| Crystal | System | Theory | Remark | ⁸⁹Y isotropic hyperfine coupling constant [MHz] | Y-89 axial HFCC b (A∥ = a$_{iso}$ + 2b) [MHz] |
|---|---|---|---|---|---|
| cubic Y$_2$O$_3$ | defect pair of F replacing O and F replacing O, charge +1, spin 1/2, about C1 symmetry, nucleus: Y with 5 O at 2.21 to 2.35 Å and 1 F at 2.49 Å, 4.07 Å from the atom with the most spin, mean of 2 alike | r²SCAN on HSE06 geometries | hardly checked against measurements for such a metal; this charge is never the stable one; the orbital term is left out, and may be large; the isotropic part lacks core polarization | -29.3 | -3.54 |